First-principles data

Formula; System; Method; Remark; ⁶⁷Zn NMR quadrupolar coupling parameter C_Q [MHz]
InGaZnO4 quenched into the amorphous state at 270 K ps⁻¹; Zn atom (bonded to 4 O at 1.95 to 1.98 Å), defect-free quenched configuration #6; HSE06 on r2SCAN geometries; "such values missed their lab check; a learned potential made the glass"; 8.2